Computed values

With DFT (r2SCAN), we obtain for orthorhombic intermetallic YCoAl$_{2}$ [Cmcm] a lowest principal value of ρ$_{e}$-ph at room temperature from the r2SCAN functional of 26.07 μΩ·cm, a resistivity anisotropy ρ$_{max}$/ρ$_{min}$ (r2SCAN) of 2.58, a phonon-limited resistivity at 77 K from the Ziman formula (r2SCAN) of 4.93 μΩ·cm, a temperature coefficient of resistivity (TCR) due to electron-phonon scattering at room temperature, calculated with r2SCAN of 0.375 % per K, a r2SCAN Drude scattering time τ at room temperature of 9.9 fs and a ħω_p (r²SCAN) of 3.69 eV.
With DFT (r2SCAN), we obtain for δ-Ni$_{2}$Al$_{3}$ a lowest principal value of ρ$_{e}$-ph at room temperature from the r2SCAN functional of 4.47 μΩ·cm, a resistivity anisotropy ρ$_{max}$/ρ$_{min}$ (r2SCAN) of 1.46, a phonon-limited resistivity at 77 K from the Ziman formula (r2SCAN) of 0.39 μΩ·cm, a temperature coefficient of resistivity (TCR) due to electron-phonon scattering at room temperature, calculated with r2SCAN of 0.413 % per K, a r2SCAN Drude scattering time τ at room temperature of 34.1 fs and a ħω_p (r²SCAN) of 5.36 eV.
Calculations on orthorhombic intermetallic La$_{2}$Pd$_{4}$Al$_{3}$ [Cmce] with DFT (r2SCAN) yield a lowest principal value of ρ$_{e}$-ph at room temperature from the r2SCAN functional of 132.66 μΩ·cm, a resistivity anisotropy ρ$_{max}$/ρ$_{min}$ (r2SCAN) of 1.40, a phonon-limited resistivity at 77 K from the Ziman formula (r2SCAN) of 30.90 μΩ·cm, a temperature coefficient of resistivity (TCR) due to electron-phonon scattering at room temperature, calculated with r2SCAN of 0.350 % per K, a r2SCAN Drude scattering time τ at room temperature of 5.5 fs and a ħω_p (r²SCAN) of 2.40 eV.
Calculations on orthorhombic intermetallic Ta$_{2}$NiRh$_{5}$ [Pbam] with DFT (r2SCAN) yield a lowest principal value of ρ$_{e}$-ph at room temperature from the r2SCAN functional of 18.83 μΩ·cm, a resistivity anisotropy ρ$_{max}$/ρ$_{min}$ (r2SCAN) of 1.07, a phonon-limited resistivity at 77 K from the Ziman formula (r2SCAN) of 2.58 μΩ·cm, a temperature coefficient of resistivity (TCR) due to electron-phonon scattering at room temperature, calculated with r2SCAN of 0.369 % per K, a r2SCAN Drude scattering time τ at room temperature of 16.0 fs and a ħω_p (r²SCAN) of 3.96 eV.
With DFT (r2SCAN), we obtain for tetragonal tantalum chromium boride (Ta$_{2}$CrB$_{2}$) [P4/mbm] a lowest principal value of ρ$_{e}$-ph at room temperature from the r2SCAN functional of 30.06 μΩ·cm, a resistivity anisotropy ρ$_{max}$/ρ$_{min}$ (r2SCAN) of 1.27, a phonon-limited resistivity at 77 K from the Ziman formula (r2SCAN) of 3.21 μΩ·cm, a temperature coefficient of resistivity (TCR) due to electron-phonon scattering at room temperature, calculated with r2SCAN of 0.433 % per K, a r2SCAN Drude scattering time τ at room temperature of 23.5 fs and a ħω_p (r²SCAN) of 2.44 eV.
Calculations on Hf2V2C3 [C2/m] with DFT (r2SCAN) yield a lowest principal value of ρ$_{e}$-ph at room temperature from the r2SCAN functional of 20.60 μΩ·cm, a resistivity anisotropy ρ$_{max}$/ρ$_{min}$ (r2SCAN) of 1.95, a phonon-limited resistivity at 77 K from the Ziman formula (r2SCAN) of 2.05 μΩ·cm, a temperature coefficient of resistivity (TCR) due to electron-phonon scattering at room temperature, calculated with r2SCAN of 0.465 % per K, a r2SCAN Drude scattering time τ at room temperature of 17.9 fs and a ħω_p (r²SCAN) of 3.33 eV.
With DFT (r2SCAN), we obtain for PtSi2 [Pnnm] a lowest principal value of ρ$_{e}$-ph at room temperature from the r2SCAN functional of 16.57 μΩ·cm, a resistivity anisotropy ρ$_{max}$/ρ$_{min}$ (r2SCAN) of 2.82, a phonon-limited resistivity at 77 K from the Ziman formula (r2SCAN) of 3.83 μΩ·cm, a temperature coefficient of resistivity (TCR) due to electron-phonon scattering at room temperature, calculated with r2SCAN of 0.383 % per K, a r2SCAN Drude scattering time τ at room temperature of 10.9 fs and a ħω_p (r²SCAN) of 4.07 eV.
Calculations on tetragonal NbGeSb [P4/nmm] with DFT (r2SCAN) yield a lowest principal value of ρ$_{e}$-ph at room temperature from the r2SCAN functional of 32.74 μΩ·cm, a resistivity anisotropy ρ$_{max}$/ρ$_{min}$ (r2SCAN) of 1.63, a phonon-limited resistivity at 77 K from the Ziman formula (r2SCAN) of 5.00 μΩ·cm, a temperature coefficient of resistivity (TCR) due to electron-phonon scattering at room temperature, calculated with r2SCAN of 0.372 % per K, a r2SCAN Drude scattering time τ at room temperature of 27.5 fs and a ħω_p (r²SCAN) of 2.18 eV.
Calculations on orthorhombic titanium tantalum silicide (Ti$_{2}$TaSi$_{6}$) [C222] with DFT (r2SCAN) yield a lowest principal value of ρ$_{e}$-ph at room temperature from the r2SCAN functional of 11.76 μΩ·cm, a resistivity anisotropy ρ$_{max}$/ρ$_{min}$ (r2SCAN) of 1.22, a phonon-limited resistivity at 77 K from the Ziman formula (r2SCAN) of 0.91 μΩ·cm, a temperature coefficient of resistivity (TCR) due to electron-phonon scattering at room temperature, calculated with r2SCAN of 0.421 % per K, a r2SCAN Drude scattering time τ at room temperature of 19.2 fs and a ħω_p (r²SCAN) of 4.49 eV.
Calculations on ScZrN2 [P4/mmm] with DFT (r2SCAN) yield a lowest principal value of ρ$_{e}$-ph at room temperature from the r2SCAN functional of 10.12 μΩ·cm, a resistivity anisotropy ρ$_{max}$/ρ$_{min}$ (r2SCAN) of 1.09, a phonon-limited resistivity at 77 K from the Ziman formula (r2SCAN) of 0.56 μΩ·cm, a temperature coefficient of resistivity (TCR) due to electron-phonon scattering at room temperature, calculated with r2SCAN of 0.482 % per K, a r2SCAN Drude scattering time τ at room temperature of 10.3 fs and a ħω_p (r²SCAN) of 6.65 eV.
Calculations on orthorhombic Hf$_{3}$CN$_{2}$ [Immm] with DFT (r2SCAN) yield a lowest principal value of ρ$_{e}$-ph at room temperature from the r2SCAN functional of 11.05 μΩ·cm, a resistivity anisotropy ρ$_{max}$/ρ$_{min}$ (r2SCAN) of 1.39, a phonon-limited resistivity at 77 K from the Ziman formula (r2SCAN) of 1.34 μΩ·cm, a temperature coefficient of resistivity (TCR) due to electron-phonon scattering at room temperature, calculated with r2SCAN of 0.442 % per K, a r2SCAN Drude scattering time τ at room temperature of 7.6 fs and a ħω_p (r²SCAN) of 7.19 eV.